Calculated properties

HSE06+D3(BJ) predicts that a Bi atom occupying a Hf lattice site (5-fold site) in Hf$_{3}$S$_{4}$Te$_{2}$ (space group C2/m) (1-in-9 replacement) has an energy of substitution of 4.31 eV.
PET-OMat-S (machine-learned potential) gives Sr2Ni4MgZn5 (space group Cmmm) a ΔH$_{f}$ of -0.22 eV atom⁻¹.